wz-GaN with a cation-site B concentration of 4.17%, (0001) film, +1% biaxial strain, one Ga46B2N48 SQS
functional: LDA
remark: not checked against measurements
c-axis longitudinal acoustic velocity with piezoelectric stiffening: 8.13 km s⁻¹

wurtzite AlN with Mg on 12.5% of the cation sites and Hf on 12.5% of the cation sites, with the dopants filling adjacent basal planes in turn, stress-free, Al36Mg6Hf6N48 cell
functional: HSE06
c-axis longitudinal acoustic velocity with piezoelectric stiffening: 8.74 km s⁻¹

wz-Al0.67Sc0.33N with a cation-site Y concentration of 8.33%, (0001) film, -2% biaxial strain, one Al28Sc16Y4N48 SQS
functional: PBEsol
remark: not checked against measurements
c-axis longitudinal acoustic velocity with piezoelectric stiffening: 8.31 km s⁻¹

Ga-Y co-doped wurtzite AlN with 4.17% Ga and 4.17% Y on the cation sites, cell and ions relaxed to zero stress, single Al44Ga2Y2N48 SQS cell
functional: r²SCAN+rVV10
c-axis longitudinal acoustic velocity with piezoelectric stiffening: 10.46 km s⁻¹

wurtzite Zn0.67Mg0.33O with Sn on 2.08% of the cation sites and compensating vacancies on 2.08% of the cation sites, stress-free, one quasi-random Zn30Mg16SnO48 cell
functional: HSE06
remark: not checked against measurements; linear only in small strains
c-axis longitudinal acoustic velocity with piezoelectric stiffening: 6.33 km s⁻¹

wurtzite GaN doped with Zn on 6.25% of cation sites and charge-compensated by vacancies on 2.08% of the N sites, cell and ions relaxed to zero stress, single Ga45Zn3N47 SQS cell
functional: HSE06
remark: not checked against measurements
c-axis longitudinal acoustic velocity with piezoelectric stiffening: 7.94 km s⁻¹

wurtzite GaN with Ca on 33.3% of the cation sites and Nb on 16.7% of the cation sites, stress-free, one quasi-random Ga24Ca16Nb8N48 cell
functional: r2SCAN
remark: not checked against measurements
c-axis longitudinal acoustic velocity with piezoelectric stiffening: 4.69 km s⁻¹

wz-AlN with a cation-site Sc concentration of 45.8%, cell and ions relaxed to zero stress, single Al26Sc22N48 SQS cell
functional: r²SCAN+rVV10
c-axis longitudinal acoustic velocity with piezoelectric stiffening: 8.03 km s⁻¹

wurtzite AlN with Ca on 4.17% of the cation sites and O on 4.17% of the anion sites, stress-free, one quasi-random Al46Ca2N46O2 cell
functional: PBEsol
c-axis longitudinal acoustic velocity with piezoelectric stiffening: 10.40 km s⁻¹

Sr-Hf co-doped wurtzite GaN with 25% Sr and 25% Hf on the cation sites, cell and ions relaxed to zero stress, single Ga24Sr12Hf12N48 SQS cell
functional: HSE06
remark: not checked against measurements
c-axis longitudinal acoustic velocity with piezoelectric stiffening: 5.24 km s⁻¹

In-substituted wurtzite Zn0.67Mg0.33O (cation-site fraction 8.33%) with compensating cation vacancies (cation-site fraction 4.17%), cell and ions relaxed to zero stress, single Zn26Mg16In4O48 SQS cell
functional: LDA
remark: not checked against measurements
c-axis longitudinal acoustic velocity with piezoelectric stiffening: 5.78 km s⁻¹

wurtzite GaN with Zn on 16.7% of the cation sites and Zr on 16.7% of the cation sites, (0001) film at 0% biaxial strain, one quasi-random Ga32Zn8Zr8N48 cell
functional: LDA
remark: not checked against measurements
c-axis longitudinal acoustic velocity with piezoelectric stiffening: 6.95 km s⁻¹